Simulation summary

When Sc2GaTiO6 [P1] is calculated with r²SCAN+U (remark: the magnetic order is undecided), the largest atomic moment is 0.68 μB, the magnetisation is 0.03 T and the lead of parallel spins over the best other order is 0.0 meV per magnetic atom.
When H2MgMn2Na2P2 [I4/mmm, no. 139] is calculated with r²SCAN, the volume is 14.8 Å³/atom.
When B3Zr7 [P21/m, no. 11] is calculated with r²SCAN, the energy of formation is -0.44 eV/atom.
When a (013)-oriented AgBi2Cd2Na3O surface [Immm, no. 71] is calculated with r²SCAN, the surface energy is 0.37 J/m2.
When MnMoTi2 [Fm-3m, no. 225] (double counting: fixed, bands: r2scan, kelvin: 600) is calculated with r²SCAN+DMFT at 600 K with a fixed double counting, the magnetic ions' share of the states at the poorer edge of the gap by DMFT, taken as 0 if there is no gap or a wide band sets it is 0.00 %.
When a (11-21)-oriented Fe2W Laves phase surface is calculated with r²SCAN, the surface energy is 2.98 J/m2.
When Ru3Ta2 [C2/m, no. 12] is calculated with r²SCAN, the net moment is 0.00 μB/atom.
We ran r²SCAN on CrMoN2 [R3m, no. 160] and found that its largest atomic moment is 2.52 μB, its magnetisation is 0.00 T, its size of the spin polarisation at Fermi level is 0.00 % and its lead of parallel spins over the best other order is -188 meV per magnetic atom.
We ran r²SCAN on CoLa12Ni6 [Im-3, no. 204] and found that its shear modulus is 13 GPa and its Young's modulus is 35 GPa.
When Sr2FeRuO6 [C2/m] is calculated with HSE, the computed band gap is 2.32 eV.
When AlGe2Mn2 [Cmmm, no. 65] is calculated with r²SCAN, the computed band gap is 0.00 eV.
When AuPdPt2 [Pmmn, no. 59] is calculated with r²SCAN, the net moment is 0.00 μB/atom.
We ran r²SCAN on a (112)-oriented FeIr2Ni surface [I-4m2, no. 119] and found that its work function is 5.24 eV.
We ran r²SCAN+rVV10 on O7STi2 [C2, no. 5] and found that its computed band gap is 2.29 eV.
When AlAs4Mn3Mo [P4/m, no. 83] is calculated with r²SCAN+rVV10, the volume is 16.7 Å³/atom.
When BMn3Rh3Si2 [P-62m, no. 189] is calculated with r²SCAN, the net moment is 1.41 μB/atom.